Q: What does r2SCAN+rVV10 give for Ni₂Si(001) [Pnma] with a Mn₅Ge₃(101̄0) [P6₃/mcm] overlayer?
A: The W_sep is 3.05 J/m^2, the minimum distance across the interface d_min is 2.33 angstrom and the junction contact potential is 0.0988 eV.

Task: estimate the r2SCAN+rVV10 result for W(111) [Im3̄m] with a ZrTe(112̄0) [P6̄m2] overlayer.
Answer: W_sep 2.88 J/m^2, minimum distance across the interface d_min 2.65 angstrom and junction contact potential -0.571 eV

Task: estimate the r2SCAN+rVV10 result for HfMo₂(100) [Fd3̄m] with an Ir₂P(100) [Fm3̄m] overlayer.
Answer: W_sep 5.59 J/m^2, minimum distance across the interface d_min 2.52 angstrom and junction contact potential 1.52 eV

Q: What does r2SCAN+rVV10 give for Rh(111) [Fm3̄m] with a TaSe₃(101̄) [P2₁/m] overlayer?
A: The W_sep is 1.31 J/m^2, the minimum distance across the interface d_min is 2.33 angstrom and the junction contact potential is 0.0365 eV.

Q: What does r2SCAN+rVV10 give for GaN(110) [F4̄3m] with a PtSe₂(0001) [P3̄m1] overlayer, fit 2 (remark: this method failed a lab check: work of separation)?
A: The W_sep is 0.522 J/m^2.

Q: What does r2SCAN+rVV10 give for MoTe₂(0001) [P6₃/mmc] with a Ta₂C(0001) [P3̄m1] overlayer (remark: this method failed a lab check: work of separation)?
A: The W_sep is 1.71 J/m^2.

Task: estimate the r2SCAN+rVV10 result for CaS(100) [Fm3̄m] with a Ba₂SnO₄(001) [I4/mmm] overlayer.
Answer: W_sep 1.06 J/m^2, minimum distance across the interface d_min 2.58 angstrom and dipole-induced potential shift at the interface -2.39 eV

Q: What does r2SCAN+rVV10 give for C2/c SrSiO3(11-1) on Pnma TaVO5(100)?
A: The W_sep is 0.841 J/m^2, the minimum distance across the interface d_min is 1.94 angstrom and the dipole-induced potential shift at the interface is -0.850 eV.

Q: What does r2SCAN+rVV10 give for Fm-3m Au(110) on Pnma NdScO3(100), fit 2 (remark: this method failed a lab check: work of separation)?
A: The W_sep is 1.12 J/m^2.

Task: estimate the r2SCAN+rVV10 result for C2/c Nb2O5(001) on Pmn21 AgCu2PS4(010).
Answer: W_sep 0.454 J/m^2, minimum distance across the interface d_min 2.02 angstrom and dipole-induced potential shift at the interface 0.276 eV

Q: What does r2SCAN+rVV10 give for Fm-3m ZrN(100) on Cmcm FeAl6(001)?
A: The W_sep is 1.86 J/m^2, the minimum distance across the interface d_min is 1.94 angstrom and the junction contact potential is -2.09 eV.

Task: estimate the r2SCAN+rVV10 result for LiBr(110) [Fm3̄m] with a LaSb(100) [Fm3̄m] overlayer (remark: this method failed a lab check: work of separation).
Answer: W_sep 0.383 J/m^2

Q: What does r2SCAN+rVV10 give for BaTiF₆(101̄0) [R3̄m] with a K₂PdCl₄(001) [P4/mmm] overlayer?
A: The W_sep is 0.440 J/m^2, the minimum distance across the interface d_min is 2.57 angstrom and the dipole-induced potential shift at the interface is -1.41 eV.

Task: estimate the r2SCAN+rVV10 result for Pmc21 ScAlN2(110) [wurtzite (10-10)] on Pnna GeAsSe(001), fit 2.
Answer: W_sep 0.515 J/m^2, minimum distance across the interface d_min 2.61 angstrom and dipole-induced potential shift at the interface -0.627 eV

Q: What does r2SCAN+rVV10 give for a NiAl(110) coating on MgO(001) (remark: this method failed a lab check: a work of adhesion's change between two substrates)?
A: The W_sep is 0.680 J/m^2, the metal–substrate work of adhesion Wa (not exceeding 2σ_metal) is 0.675 J/m^2 and the wetting angle θ is 131 deg.

Task: estimate the r2SCAN+rVV10 result for P-3m1 Ba3MgNb2O9(11-20) on P42/mnm MnF2(110), fit 2.
Answer: W_sep 1.40 J/m^2, minimum distance across the interface d_min 1.99 angstrom and dipole-induced potential shift at the interface -0.754 eV